compound  case  functional  remark  log10 of the uptake rate ratio of W(110) to SiO2 at 150 °C  log10 of the uptake rate ratio of W(110) to SiO2 at 250 °C
bare W(110) surface relative to amorphous SiO2 with 4.1 OH nm⁻²  initial uptake of methoxo(methyl)bis(methylcyclopentadienyl)hafnium after the inhibitor acetic acid (100 Pa; a full layer wherever it stays), P_prec = 10 Pa  transition-state theory on r2SCAN+rVV10 (no better than guessing on published processes)  this method missed its lab check on sticking probabilities; first steps on ideal surfaces, not a film's selectivity; one patch of a glass that a learned potential made; the reference surface relaxed to a lower form; the slab has a lower form; this approach missed its lab check on selectivity; uptake on SiO2 may be too low; uptake on W(110) is rough  -38.0  -30.9